We ran r2SCAN+rVV10 on a shorted capacitor of monoclinic (P21/c) HfO2 (001) between Si-ended CoSi2(001) electrodes (8 cation planes thick, clamped to the polar phase's lattice, twofold axis a along the polar phase's long axis, fluorite-type CoSi2 strained to fit the film, abrupt single-domain model, at the narrower of its two interfaces) (remark: not checked against measurements; the electrode is strained by up to 5.6%) and found that its areal density of O(film)–Si(electrode) contacts is 7.6 per nm², its shortest O(film)–Si(electrode) distance is 1.71 angstrom, its average contact length d_avg from oxygen in the film to silicon in the electrode is 1.74 angstrom, its areal density of Hf(film)–Si(electrode) contacts is 26.7 per nm², its shortest Hf(film)–Si(electrode) distance is 2.90 angstrom and its average contact length d_avg from hafnium in the film to silicon in the electrode is 3.13 angstrom.
When a short-circuited CoSi2(110)/Hf0.5Zr0.5O2(001)/CoSi2(110) capacitor with a ferroelectric Pca2_1 film (8 cation planes thick, ordered alloy, fluorite-type CoSi2 strained to fit the film, abrupt single-domain model, polarization counted from cubic fluorite, at the interface that the polarization points away from) is calculated with r2SCAN+rVV10 (remark: not checked against measurements), the areal density of O(film)–Si(electrode) contacts is 8.8 per nm², the shortest O(film)–Si(electrode) distance is 1.68 angstrom, the average contact length d_avg from oxygen in the film to silicon in the electrode is 1.72 angstrom, the areal density of O(film)–Co(electrode) contacts is 5.0 per nm², the shortest O(film)–Co(electrode) distance is 1.99 angstrom and the average contact length d_avg from oxygen in the film to cobalt in the electrode is 2.09 angstrom.
We ran r2SCAN+rVV10 on a short-circuited NiSi2(111)/ZrO2(111)/NiSi2(111) capacitor with a ferroelectric Pca2_1 film and Si-terminated electrodes (6 cation planes thick, fluorite-type NiSi2 strained to fit the film, abrupt single-domain model, polarization counted from cubic fluorite, at the interface that the polarization points toward) (remark: not checked against measurements; the electrode is strained by up to 5.6%) and found that its areal density of O(film)–Si(electrode) contacts is 4.4 per nm², its shortest O(film)–Si(electrode) distance is 1.69 angstrom, its average contact length d_avg from oxygen in the film to silicon in the electrode is 1.73 angstrom, its areal density of Zr(film)–Si(electrode) contacts is 19.7 per nm², its shortest Zr(film)–Si(electrode) distance is 2.89 angstrom and its average contact length d_avg from zirconium in the film to silicon in the electrode is 3.16 angstrom.